Calculated properties

| formula | symmetry | method | volume [Å³ per atom] |
|---|---|---|---|
| Mg4Pd6SnPb | C2/m, monoclinic | GGA-PBEsol | 16.5 |
| RhPt2Zn3 | P4/mmm, tetragonal | BEEF-vdW | 14.5 |
| ordered Ta0.4Nb0.6 | Fmmm, orthorhombic | HSE06 hybrid DFT | 18.0 |
| ordered GaSb0.25P0.75 | P6_3mc, hexagonal | r2SCAN meta-GGA | 22.2 |
| Sr3Mg3CdLa | I4mm, tetragonal | PET-MAD-S 1.6 (machine-learned potential) | 34.5 |
| ordered Ba0.5Sr0.5PtTe | Imm2, orthorhombic | r2SCAN meta-GGA | 27.9 |
| inverse Heusler Mn2CoSi | F-43m | DFT-LDA | 10.4 |
| InSbS | Cm, monoclinic | HSE06+D3 | 28.0 |